Relaxed structures from a DFT study of the reaction H2* + F* → HF* + H* on Al/Rh-terminated RhAl(110) precovered with 9.9 F per nm²

They can include metastable forms and reference structures, such as a clean host or a free molecule. Learned potentials proposed many of the starting structures, and made any amorphous part.

A slab (Al32F10Rh32), relaxed in rev-vdW-DF2 with the first 32 atoms held:
74
Lattice="10.3569 0 0 -3.4523 9.7646 0 0 0 22.5" pbc="T T F"
Rh 0.863 1.221 6
Al 3.452 1.221 6
Rh 6.042 1.221 6
Al 8.631 1.221 6
Al 0 3.662 6
Rh 2.589 3.662 6
Al 5.178 3.662 6
Rh 7.768 3.662 6
Rh -0.863 6.103 6
Al 1.726 6.103 6
Rh 4.315 6.103 6
Al 6.905 6.103 6
Al -1.726 8.544 6
Rh 0.863 8.544 6
Al 3.452 8.544 6
Rh 6.042 8.544 6
Al 0 0 8.114
Rh 2.589 0 8.114
Al 5.178 0 8.114
Rh 7.768 0 8.114
Rh -0.863 2.441 8.114
Al 1.726 2.441 8.114
Rh 4.315 2.441 8.114
Al 6.905 2.441 8.114
Al -1.726 4.882 8.114
Rh 0.863 4.882 8.114
Al 3.452 4.882 8.114
Rh 6.042 4.882 8.114
Rh -2.589 7.324 8.114
Al 0 7.324 8.114
Rh 2.589 7.324 8.114
Al 5.179 7.324 8.114
Rh 0.888 1.203 10.201
Al 3.43 1.232 10.191
Rh 6.06 1.225 10.216
Al 8.647 1.212 10.195
Al 0.015 3.646 10.201
Al 5.161 3.646 10.213
Rh 7.779 3.64 10.218
Rh 2.593 3.682 10.18
Rh -0.862 6.094 10.226
Al 1.719 6.111 10.198
Rh 4.301 6.112 10.226
Al 6.901 6.101 10.187
Rh 0.876 8.54 10.16
Al 3.473 8.533 10.218
Rh 6.064 8.529 10.173
Al -1.696 8.54 10.257
Rh -0.702 2.377 12.148
Rh 6.084 4.85 12.115
Rh 0.834 4.881 12.123
Rh 4.504 9.66 12.148
Rh 4.314 2.369 12.155
Rh 2.573 7.315 12.161
Rh 7.744 7.281 12.167
Rh -0.654 9.695 12.177
Al 1.872 9.747 12.408
Al 6.904 2.424 12.531
Al -3.322 9.738 12.524
Al 3.486 4.835 12.551
Al 8.599 4.763 12.601
Al -0.101 7.266 12.799
Al 5.097 7.263 12.822
F 6.338 1.06 13.728
F 2.282 4.093 13.708
F 7.993 3.318 13.791
F -0.958 5.793 13.879
F 4.343 5.826 13.883
F 2.796 1.678 13.961
Al 1.164 2.291 13.974
F 1.039 7.547 14.087
F 6.28 7.605 14.065
F 0.557 0.502 14.211
F 0.479 2.989 15.316
